Computed values

## ScPdCuSi2 (I-4m2)
r2SCAN results
enthalpy of formation: -0.69 eV atom⁻¹

## LaSe2 (P21/c)
r²SCAN+rVV10 results
enthalpy of formation: -2.04 eV atom⁻¹

## SrCoO3 (Cmcm)
r²SCAN+U results
enthalpy of formation: -1.80 eV atom⁻¹

## Ni2BeGaGe (P3m1)
PBEsol results
enthalpy of formation: -0.37 eV atom⁻¹